formula & space group & system & theory & remark & isotropic ²⁵Mg hyperfine coupling a [MHz] & axial ²⁵Mg hyperfine coupling b (A∥ = a + 2b) [MHz] \\
\hline
monoclinic Ga$_2$O$_3$ & - & Be$_\text{Ga}$-Mg$_\text{Ga}$ complex, charge -1, spin 1/2, on the Ga site with 4 O at a mean 1.84 Å and the Ga site with 6 O at a mean 2.00 Å, about C1 symmetry, nucleus: Mg with 6 O at 2.00 to 2.17 Å, part of the defect, 2.17 Å from the atom with the most spin & r2SCAN on HSE06 geometries & the isotropic part lacks core polarization & 1.63 & -0.18 \\
w-AlN & - & Ca$_\text{Al}$-Mg$_\text{Al}$ complex, charge +1, spin 3/2, about Cs symmetry, nucleus: Mg with 4 N at 1.98 to 2.11 Å, part of the defect, 2.11 Å from the atom with the most spin & r2SCAN on HSE06 geometries & a state with opposed spins is lower; the ground state is unsure; the isotropic part lacks core polarization & 1.53 & -0.27 \\
zinc-blende GaP & F-43m & Mg on Ga's site next to O on P's site, charge -1, spin 1/2, about Cs symmetry, nucleus: Mg with 1 O at 2.00 Å and 3 P at 2.53 to 2.54 Å, part of the defect, 3.41 Å from the atom with the most spin & DD-PBE0 on HSE06 geometries & the isotropic part lacks core polarization & -2.56 & -0.42 \\